{"formula": "As₂Hg₃In₃PSe₃", "sg": "Cm", "case": "+4.5% biaxial strain in the (010) plane", "xc": "optPBE-vdW", "frequency of the lowest Γ-point optical mode (negative values denote imaginary frequencies) [cm^-1]": 24.26}
{"formula": "Hf2GaBi3", "sg": "P-4m2", "case": "at 3 GPa", "xc": "hybrid DFT (HSE06)", "frequency of the lowest Γ-point optical mode (negative values denote imaginary frequencies) [cm^-1]": 63.18}